ordered In0.6Al0.4P0.8As0.2 in #160 was studied in AM05, where its reciprocal of the direction-averaged inverse hole effective mass equals 0.218 m0. Within GGA-PBEsol, PbZnSSe in P63mc is found to have a reciprocal of the direction-averaged inverse hole effective mass of 0.613 m0.